CHNH2* dissociation to CNH2* + H* at the (111) surface of platinum by harmonic transition-state theory on rev-vdW-DF2 (remark: this method missed its lab check on barriers) => log10 of the forward rate constant in s⁻¹ (200 °C) 7.9, log10 of the forward rate constant in s⁻¹ (300 °C) 9.1, log10 of the forward rate constant in s⁻¹ (400 °C) 9.9, log10 of the backward rate constant in s⁻¹ (300 °C, per site at unit coverages) 2.5
the reaction CH2CCH* → CH2C* + CH* on Mo/Si-terminated tetragonal MoSi2(110) by r2SCAN+rVV10//rev-vdW-DF2 (remark: the same calculation in rev-vdW-DF2 missed its lab check) => activation barrier from the adsorbed reactant 1.49 eV